Simulation summary

Compound; Space group; Theory; Direct optical absorption onset E_onset at 1 μm⁻¹ [eV]; Calculated offset of the absorption onset above the band gap [eV]; Direct optical absorption onset E_onset at 10 μm⁻¹ [eV]; α_dir(589 nm) [per μm]; Limiting efficiency of a 0.5-micrometre-thick solar cell based on the direct absorption spectrum [%]
Sr₂ScF₇; P2₁/c, #14; r²SCAN shifted to the HSE06 gap; 9.04; 0.03; 9.07; 0.00; 0.0
Ba₂CePoO₆; R-3, #148; r²SCAN shifted to the HSE06 gap; 3.28; 0.48; 3.55; 0.00; 2.4
BiMg₂ScO₆; R3, #146; r²SCAN shifted to the HSE06 gap; 3.64; 0.08; 3.96; 0.00; 0.7
K₃(BF₄)F₂; Cmc2₁, #36; r²SCAN shifted to the HSE06 gap; 7.88; 0.09; 10.11; 0.00; 0.0
Na₄LiCuF₈; Cmmm, #65; r²SCAN shifted to the HSE06 gap; 4.32; 0.24; 5.13; 0.00; 0.0
C₁₂H₁₆MoO₇P; P-1, #2; r²SCAN+rVV10 shifted to the HSE06 gap; 3.19; 0.01; 3.31; 0.00; 2.3
TlCaScBr₆; P-31c, #163; r²SCAN+rVV10 shifted to the HSE06 gap; 4.04; 0.30; 4.24; 0.00; 0.0
sinhalite (MgAlBO₄); -; r²SCAN shifted to the HSE06 gap; 8.40; 0.15; 8.90; 0.00; 0.0
BiMgIO₆; P312, #149; r²SCAN shifted to the HSE06 gap; 3.11; 0.08; 3.73; 0.00; 3.2
Bi₃O₄F; C2/c, #15; r²SCAN shifted to the HSE06 gap + spin-orbit coupling; 3.32; 0.03; 3.93; 0.00; 2.1
SrIn2SnO6; R-3; r²SCAN shifted to the HSE06 gap; 4.35; 0.44; 4.84; 0.00; 0.0
K2Ge4O7; P-3m1; r²SCAN shifted to the HSE06 gap; 4.67; 0.31; 4.77; 0.00; 0.0
ordered Cs₁.₅Na₀.₅CrO₄; P-3m1, #164; r²SCAN shifted to the HSE06 gap; 4.49; 0.00; 4.63; 0.00; 0.0
CaBiInCl₆; P-31c, #163; r²SCAN+rVV10 shifted to the HSE06 gap; 3.76; 0.06; 3.90; 0.00; 0.4
NaNpTiO₆; P-31c, #163; r²SCAN shifted to the HSE06 gap; 3.11; 0.06; 3.93; 0.00; 2.8
TlLa(CO₃)₂; C2/c, #15; r²SCAN shifted to the HSE06 gap; 5.94; 0.21; 6.22; 0.00; 0.0
In₆WO₁₂; R-3, #148; r²SCAN shifted to the HSE06 gap; 4.12; 0.41; 4.55; 0.00; 0.1
C₁₂H₁₂N₂O₈U; P-1, #2; r²SCAN+rVV10 shifted to the HSE06 gap; 4.03; 0.02; 4.79; 0.00; 0.0
BaMnMoO₆; P312, #149; r²SCAN+U shifted to the HSE06 gap; 3.46; 0.07; 3.93; 0.00; 1.4
ordered Na₀.₆Li₀.₄I₀.₆Br₀.₄; I4/mmm, #139; r²SCAN+rVV10 shifted to the HSE06 gap; 4.76; 0.04; 5.79; 0.00; 0.0
kukharenkoite-(Ce) (Ba₂Ce(CO₃)₃F); -; r²SCAN+U shifted to the HSE06 gap; 6.71; 1.96; 8.45; 0.00; 0.0
C₄H₁₀N₃O₅P; P-1, #2; r²SCAN+rVV10 shifted to the HSE06 gap; 4.25; 0.07; 4.28; 0.00; 0.0
Cm(OH)₂F; P2₁/m, #11; r²SCAN shifted to the HSE06 gap; 6.03; 0.53; 6.51; 0.00; 0.0
ordered Cs₀.₅Na₀.₅PbCl₃; R3, #146; r²SCAN+rVV10 shifted to the HSE06 gap; 3.90; 0.07; 4.27; 0.00; 0.1